With optPBE-vdW, we obtain for K2PtSb2 (space group Cmcm) a ΔE$_{f}$ of -0.50 eV/atom.
Calculations on Li2GeSe2Te (space group Imm2) with PBEsol yield a ΔE$_{f}$ of -0.68 eV/atom.
Calculations on monoclinic Ga$_{4}$SiGe$_{3}$P$_{4}$ (space group Cm) with PBEsol yield a ΔE$_{f}$ of -0.23 eV/atom.
Calculations on trigonal BaLuPd$_{2}$P$_{2}$ (space group P$\bar{3}$m1) with revTPSS yield a ΔE$_{f}$ of -1.12 eV/atom.
With mBEEF, we obtain for orthorhombic TaZr$_{2}$TiN$_{4}$ (space group Pmm2) (remark: doubtful: it includes the strain energy of another functional's geometry) a ΔE$_{f}$ of -1.57 eV/atom.
Calculations on tetragonal NaGaI$_{4}$ (space group I$\bar{4}$) with MACE-MPA-0 (machine-learned potential) yield a ΔE$_{f}$ of -0.94 eV/atom.
Calculations on Cu4SnAs10 (space group R3m) with PET-OMat-S (machine-learned potential) yield a ΔE$_{f}$ of 0.05 eV/atom.
With HSE06, we obtain for monoclinic InGa$_{2}$SbAs$_{2}$ (space group Cm) (remark: doubtful: it includes the strain energy of another functional's geometry) a ΔE$_{f}$ of -0.35 eV/atom.
With HSE06, we obtain for tetragonal Al$_{4}$NAs$_{2}$Sb (space group I$\bar{4}$) a ΔE$_{f}$ of -0.53 eV/atom.
With r2SCAN+SOC, we obtain for LaRh2Pt3 (space group Cmmm) a ΔE$_{f}$ of -0.66 eV/atom.
With PBEsol, we obtain for rhombohedral InAl$_{4}$P$_{4}$Sb (space group R3m) a ΔE$_{f}$ of -0.37 eV/atom.
With LAK, we obtain for rhombohedral Rb$_{3}$YI$_{6}$ (space group R$\bar{3}$) a ΔE$_{f}$ of -1.83 eV/atom.
Calculations on monoclinic In$_{2}$Ga$_{2}$AsP$_{2}$Sb (space group P2) with r2SCAN+rVV10 (remark: doubtful: it includes the strain energy of another functional's geometry) yield a ΔE$_{f}$ of -0.29 eV/atom.
Calculations on tetragonal TiGaAs (space group P4/nmm) with HSE06 (remark: doubtful: it includes the strain energy of another functional's geometry) yield a ΔE$_{f}$ of -0.54 eV/atom.
With PBEsol, we obtain for Ti4Si3GeSe4 (space group I-42m) a ΔE$_{f}$ of -0.94 eV/atom.
With RPA@r2SCAN, we obtain for CaSrNF (space group R3m) a ΔE$_{f}$ of -1.96 eV/atom.